Calculated properties

tetragonal plumbous fluoride (PbF2) (I41/amd, #141) | G₀W₀@r²SCAN (with r²SCAN's spin-orbit coupling added) | calculated lowest direct energy gap at the G0W0 level including spin–orbit interaction: 6.29 eV | calculated E_g,dir − E_g (G0W0+SOC): 0.03 eV